rev-vdW-DF2 gives the reaction Ru(EtCp)(dmpd)* → Ru(cyclo[C(CHCH3)CHCHCHCH])(dmpd)* + H* on Ru(0001) precovered with 0.6 (EtCp) per nm² (1.59 nm² cell, dmpd: 2,4-dimethylpentadienyl) a C-H distance in the transition state (breaking bond) of 1.42 Å, a magnitude of the transition state's imaginary frequency (rigid slab) of 791 cm-1, a net Bader charge on the adsorbate in the transition state of -0.15 e and a zero-point correction to the forward barrier of -0.15 eV.